CrNi3 intermetallic (P63/mmc, no. 194) was studied in MEAM (force field) (remark: not the ground state), where its V/N equals 11.1 Å^3/atom.

Sc2In3Ga2N7 (I4mm) (at 6 GPa) was studied in r2SCAN meta-GGA, where its V/N equals 11.2 Å^3/atom.

Within PET-MAD-S 1.6 (machine-learned potential), CsRbAgBi intermetallic (Ama2, no. 40) is found to have a formation energy per atom of -0.42 eV atom⁻¹.

SnGe2SiO8 (Cmmm) was studied in MACE-MPA-0 (machine-learned potential), where its frequency of the lowest Γ-point optical mode (negative values denote imaginary frequencies) equals 160.8 1/cm.

Within CHGNet 0.3.0 (machine-learned potential), FePdPt2Ni4 (P-4m2) is found to have a V/N of 12.8 Å^3/atom.

Within EAM (force field), PtCo3Ni (R3m) (+1.5% uniaxial strain along [010]) is found to have a V/N of 11.9 Å^3/atom.

Within DFT (PBEsol), SnSiO3 (R3m, no. 160) is found to have a hole effective mass m_h* harmonically averaged over directions of 0.381 m_e and a highest Gamma-point phonon wavenumber of the calculated cell of 781.2 1/cm.

Within HSE06 hybrid DFT, CdHg2ZnTe4 (cadmium mercury zinc telluride) (I-4, no. 82) (ε_biax = -0.8% in the (001) plane) is found to have a strain component in the direction normal to (001) of 0.996 %.

Within r2SCAN meta-GGA, V2CrRu9 intermetallic (P4/mmm, no. 123) is found to have a V/N of 13.3 Å^3/atom.

Within r2SCAN meta-GGA, Ti2Ag3 intermetallic (P4/nmm, no. 129) is found to have a density of states within about 0.2 eV of the Fermi energy of 0.452 states/eV per atom, a spin polarisation of the electronic states near the Fermi level of 7.61 %, a maximum local spin moment of 0.647 Bohr magnetons and a relative total energy (I4/mmm phase taken as zero) of -59.95 meV atom⁻¹.

Within r2SCAN meta-GGA, MoP (molybdenum phosphide) (P63/mmc, no. 194) (ε_biax = -1% in the (0001) plane) is found to have a density of states within about 0.2 eV of the Fermi energy of 0.405 states/eV per atom, a mean Fermi speed of 6.164 10⁵ m/s, a strain energy E_s of 3.558 meV atom⁻¹ and an avg. in-plane stress (+ = tension) of -3.651 GPa.

Mg3WN4 (C2/m) was studied in RS-DDH, where its calculated minimum direct energy gap equals 4.042 eV.